Calculated properties

DFT (LDA) run on hexagonal ZnTi4N3 in #194, (10-12) surface plane finished: surface energy per unit area = 2.2 J/m²
r2SCAN+rVV10 run on Cu2SBr in I-42d, (100) surface finished: surface energy per unit area = 0.5 J/m²
DFT-r2SCAN run on rhombohedral Nb6Cu7 in #166, (01-12) surface plane finished: surface energy per unit area = 2.2 J/m²
r2SCAN+rVV10 run on Ba2BiInSe5 in Cmc21, (112) surface finished: surface energy per unit area = 0.6 J/m²
DFT-r2SCAN run on orthorhombic Ba3Al2P4 in #62, (001) surface plane finished: surface energy per unit area = 0.7 J/m²
DFT-r2SCAN run on hexagonal WRu7 in #187, (0001) surface plane finished: surface energy per unit area = 2.8 J/m²
r2SCAN+rVV10 run on monoclinic Cd3TeS2 in #9, (010) surface plane finished: surface energy per unit area = 0.4 J/m²
DFT-r2SCAN run on tetragonal ScCu3 in #139, (001) surface plane finished: surface energy per unit area = 1.6 J/m²
r2SCAN+rVV10 run on monoclinic Na3InBi2 in #14, (210) surface plane finished: surface energy per unit area = 0.5 J/m²
DFT-r2SCAN run on monoclinic HfTi3N in #12, (20-1) surface plane finished: surface energy per unit area = 1.9 J/m²
r2SCAN+rVV10 run on hexagonal La5Pb3 in #193, (10-12) surface plane finished: surface energy per unit area = 0.9 J/m²
r2SCAN+rVV10 run on orthorhombic Ag2S3 in #43, (120) surface plane (remark: may be polar) finished: surface energy per unit area = 0.4 J/m²
DFT-r2SCAN run on rhombohedral Ta2Nb2C3 in #166, (10-14) surface plane finished: surface energy per unit area = 2.6 J/m²
DFT-r2SCAN run on TiTaRe2 in Fm-3m, (311) surface finished: surface energy per unit area = 3.6 J/m²
r2SCAN+rVV10 run on Ba2SiS4 in Pnma, (001) surface finished: surface energy per unit area = 0.4 J/m²
r2SCAN+rVV10 run on hexagonal PaAu2 in #191, (0001) surface plane finished: surface energy per unit area = 1.9 J/m²